Formula & System & Functional & Remark & Result \\
\hline
clean InP(110) surface after uptake of 2.7 I atoms/nm² & reaction HI(g) → I(surface) + 1/2 H2(g), 1.47 nm² surface cell & r2SCAN+rVV10 & this method missed its lab check on metals; a rebuilt layer, which a real surface needn't reach & avg. reaction energy, zero to current coverage -1.40 eV \\
initially clean Pd(111) after adsorption of 5.1 F atoms per nm² & reaction HF(g) → F(surface) + 1/2 H2(g), 0.79 nm² surface cell & r2SCAN+rVV10 & this method missed its lab check; its electronic state is in doubt; r2SCAN+rVV10's magnetism here may be an artefact & avg. reaction energy, zero to current coverage 0.36 eV \\
OH-covered bixbyite-type Y$_2$O$_3$(111) with 3.1 nm⁻² bridge-bonded OH, after one-for-one Br-for-OH exchange of 1.0 OH nm⁻² & reaction OH(surface) + 1/2 Br2(g) → Br(surface) + 1/2 O2(g) + 1/2 H2(g), 1.94 nm² surface cell & r2SCAN+rVV10 & not checked against measurements & avg. reaction energy, zero to current coverage 0.74 eV \\
initially clean Ru(10$\bar{1}$0) after adsorption of 2.2 I atoms per nm² & reaction 1/2 I2(g) → I(surface), 0.92 nm² surface cell & rev-vdW-DF2//r2SCAN+rVV10 & r2SCAN+rVV10 missed its lab check; r2SCAN+rVV10's magnetism here may be an artefact & avg. reaction energy, zero to current coverage -2.44 eV; ΔE$_r$ averaged over the coverage interval starting at 1.1 nm⁻² and ending at this coverage -2.48 eV \\
clean ZrN(100) surface after uptake of 14.3 F atoms/nm² & reaction F(g) → F(surface), 0.84 nm² surface cell & rev-vdW-DF2//r2SCAN+rVV10 & not checked against measurements; a rebuilt layer, which a real surface needn't reach; the slab may be too thin & avg. reaction energy, zero to current coverage -5.56 eV \\
initially bare tetragonal SrTiO3(001), SrO-ended, after replacing 14.9 O per nm² by S & reaction O(surface) + H2S(g) → S(surface) + H2O(g), 1.21 nm² surface cell & rev-vdW-DF2//r2SCAN+rVV10 & not checked against measurements; a rebuilt layer, which a real surface needn't reach; the slab may be too thin & avg. reaction energy, zero to current coverage 0.34 eV; ΔE$_r$ averaged over the coverage interval starting at 9.9 nm⁻² and ending at this coverage 0.72 eV \\
clean GaN(10$\bar{1}$0) surface after uptake of 6.1 F atoms/nm² & reaction HF(g) → F(surface) + 1/2 H2(g), 0.99 nm² surface cell & HSE06//r2SCAN+rVV10 & not checked against measurements; a rebuilt layer, which a real surface needn't reach & avg. reaction energy, zero to current coverage -0.35 eV \\
initially bare Rh(111), after adsorbing 8.0 O per nm² & reaction H2O(g) → O(surface) + H2(g), 0.75 nm² cell & rev-vdW-DF2//r2SCAN+rVV10 & r2SCAN+rVV10 missed its lab check; r2SCAN+rVV10's magnetism here may be an artefact & avg. reaction energy, zero to current coverage 0.53 eV \\
hexagonal La$_2$O$_3$(0001), initially bare, with 1.7 O per nm² each replaced by 2 Cl & reaction O(surface) + Cl2(g) → 2 Cl(surface) + 1/2 O2(g), 1.20 nm² surface cell & RPBE//r2SCAN+rVV10 & not checked against measurements & avg. reaction energy, zero to current coverage -1.25 eV \\
initially clean Ta(110) after adsorption of 3.3 O atoms per nm² & reaction O(g) → O(surface), 0.92 nm² surface cell & r2SCAN+rVV10 & this method missed its lab check & avg. reaction energy, zero to current coverage -8.27 eV \\
initially clean Au(111) after adsorption of 6.9 F atoms per nm² & reaction HF(g) → F(surface) + 1/2 H2(g), 0.87 nm² surface cell & RPBE//r2SCAN+rVV10 & r2SCAN+rVV10 missed its lab check; a rebuilt layer, which a real surface needn't reach & avg. reaction energy, zero to current coverage 1.33 eV \\
initially bare rutile TiO2(110), after replacing 2.6 O per nm² by S & reaction O(surface) + 1/2 S2(g) → S(surface) + 1/2 O2(g), 1.15 nm² surface cell & RPBE//r2SCAN+rVV10 & not checked against measurements; sensitive to the slab's thickness & avg. reaction energy, zero to current coverage 2.43 eV \\
HF/fluorinated α-Al$_2$O$_3$(0001), θ(HF) = 5.8 nm⁻², bridging F before adsorption 15.3 nm⁻² & reaction HF(g) → HF(surface, split or whole), 1.37 nm² surface cell & r2SCAN+rVV10 & not checked against measurements; a rebuilt layer, which a real surface needn't reach & avg. reaction energy, zero to current coverage -0.82 eV; ΔE$_r$ averaged over the coverage interval starting at 4.4 nm⁻² and ending at this coverage -0.85 eV \\
4H-SiC(0001):H (1 ML H on the top Si layer) after substitution of 1.0 H nm⁻² by Cl & reaction H(surface) + HCl(g) → Cl(surface) + H2(g), 0.98 nm² surface cell & HSE06//r2SCAN+rVV10 & r2SCAN+rVV10 missed its lab check on metals; on the hexagonally stacked one of this polytype's two terraces & avg. reaction energy, zero to current coverage -0.73 eV \\
initially adsorbate-free β-Si$_3$N$_4$(0001) surface in a rearranged configuration, with N atoms replaced at an areal density of 4.0 nm⁻², each by 3 Br & reaction N(surface) + 3/2 Br2(g) → 3 Br(surface) + 1/2 N2(g), 1.50 nm² surface cell & r2SCAN+rVV10 & not checked against measurements; a rebuilt layer, which a real surface needn't reach; its edge-sharing tetrahedra may be unusually reactive & avg. reaction energy, zero to current coverage -3.81 eV \\
rearranged form of bare monoclinic ZrO2(001), after replacing 5.6 O per nm² by S & reaction O(surface) + H2S(g) → S(surface) + H2O(g), 1.07 nm² surface cell & RPBE//r2SCAN+rVV10 & not checked against measurements; a rebuilt layer, which a real surface needn't reach & avg. reaction energy, zero to current coverage 0.14 eV; ΔE$_r$ averaged over the coverage interval starting at 2.8 nm⁻² and ending at this coverage 0.33 eV \\
initially clean Ag(100) after adsorption of 0.8 F atoms per nm² & reaction 1/2 F2(g) → F(surface), 1.33 nm² surface cell & r2SCAN+rVV10 & this method missed its lab check & avg. reaction energy, zero to current coverage -3.05 eV \\
initially bare CoSi2(111), ending in a Si-Co-Si trilayer, after adsorbing 24.6 O per nm² & reaction H2O(g) → O(surface) + H2(g), 1.10 nm² cell & r2SCAN+rVV10 & not checked against measurements; a rebuilt layer, which a real surface needn't reach; the slab may be too thin & avg. reaction energy, zero to current coverage -1.71 eV \\
hydroxyl-covered MgO(111) with a starting bridging OH coverage of 13.1 nm⁻², after ligand exchange of 3.3 OH per nm² for F & reaction OH(surface) + HF(g) → F(surface) + H2O(g), 0.92 nm² surface cell & (RPA+rSE)@PBEsol//r2SCAN+rVV10 & not checked against measurements & avg. reaction energy, zero to current coverage -0.91 eV \\
initially bare monoclinic WO3(001), after adsorbing 3.7 HBr per nm² & reaction HBr(g) → HBr(surface, split or whole), 1.08 nm² cell & rev-vdW-DF2//r2SCAN+rVV10 & not checked against measurements & avg. reaction energy, zero to current coverage -0.81 eV; ΔE$_r$ averaged over the coverage interval starting at 2.8 nm⁻² and ending at this coverage -0.81 eV \\
initially clean Ir(100) after adsorption of 10.2 F atoms per nm² & reaction F(g) → F(surface), 1.18 nm² surface cell & rev-vdW-DF2//r2SCAN+rVV10 & r2SCAN+rVV10 missed its lab check & avg. reaction energy, zero to current coverage -3.73 eV \\
Si(111) with a full top-site F termination (one F per top Si atom) after adsorbing 3.5 F per nm² & reaction 1/2 F2(g) → F(surface), 1.15 nm² surface cell & r2SCAN+rVV10 & this method missed its lab check on metals; a rebuilt layer, which a real surface needn't reach & avg. reaction energy, zero to current coverage -3.83 eV; ΔE$_r$ averaged over the coverage interval starting at 1.7 nm⁻² and ending at this coverage -4.22 eV \\
diamond(111), with one H on each top C atom, after replacing 13.7 H per nm² by F & reaction H(surface) + HF(g) → F(surface) + H2(g), 0.88 nm² surface cell & RPBE//r2SCAN+rVV10 & r2SCAN+rVV10 missed its lab check on metals & avg. reaction energy, zero to current coverage 1.24 eV; ΔE$_r$ averaged over the coverage interval starting at 9.1 nm⁻² and ending at this coverage 1.61 eV \\
initially clean α-MoO$_3$(010) surface with 3.1 O atoms per nm² each replaced by 2 F & reaction O(surface) + 2 HF(g) → 2 F(surface) + H2O(g), 1.29 nm² surface cell & r2SCAN+rVV10 & not checked against measurements; the slab may be too thin & ΔE$_r$ averaged over the coverage interval starting at 1.5 nm⁻² and ending at this coverage -0.58 eV \\